When a (100) film of LuAu₃ (about 7 Å thick, with silver in place of the outermost gold) is calculated with MVS, the vacuum work function is 4.10 eV.

When the (10-10) surface of AuNiBi₂ (space group P-3m1) (t_film = 15.0 Å) is calculated with HSE06 (remark: doubtful), the density of electronic states g(E) within roughly 0.2 eV on either side of the Fermi level is 0.348 states/eV per atom.

When the (10-10) surface of YPt₂Al (space group P6₃/mmc) (t_film = 11.2 Å) is calculated with r2SCAN, the calculated band-gap energy is 0.00 eV.

We ran r2SCAN on GaAlNAs (space group Pmn2₁) and found that its density of electronic states g(E) within roughly 0.2 eV on either side of the Fermi level is 0.069 states/eV per atom.

We ran PET-OMat-S (machine-learned potential) on Y₄Cd₄Al₃Ga (space group Imm2) and found that its enthalpy of formation is -0.41 eV atom⁻¹.

When Mg₂GeSe₄ (space group I-42m) is calculated with r2SCAN, the electron band mass is 0.74 m_0.

We ran HSEsol on the (1 1 0) surface of ScCuSSe (space group C2/m) (t_film = 10.7 Å) and found that its ionization potential (IP) is 6.04 eV.

We ran HSE06 on the (1 1 0) surface of TaWMoSi₆ (space group I4mm) (t_film = 6.8 Å) and found that its density of electronic states g(E) within roughly 0.2 eV on either side of the Fermi level is 0.417 states/eV per atom.